TS of the protolysis TaF5(g) + (CH3)3CNH2(g) → Ta((CH3)3CNH)F4(g) + HF(g), singlet path | ωB97X-D3(BJ) | d(Ta–F) of the breaking bond: 2.45 Å | Mayer bond order (MBO) of the Ta–F bond being broken: 0.19 | d(H–N) of the breaking bond: 3.01 Å | Mayer bond order (MBO) of the H–N bond being broken: 0.00 | forming Ta–N bond length: 1.98 Å | MBO(Ta···N) for the bond being formed: 1.24